| Formula | Symmetry | System | Functional | Work function [eV] |
|---|---|---|---|---|
| HfV₂B₆ | P6/mmm | (10-10) surface plane, 13.7 Å slab | r2SCAN | 5.33 |